First-principles data

Crystal & Space group & System & Functional & Result \\
\hline
Ca4Ru2O9 & P21/c & - & r2SCAN & energy above the convex hull 0.0 meV per atom; atomization energy per atom 5.46 eV per atom; mass per unit volume 4.59 g/cc \\
BaNi$_{2}$Ge$_{2}$ & I4/mmm & (001) facet, terminated by half a layer of Ba, with Ge beneath & r2SCAN & work function 1.29 eV \\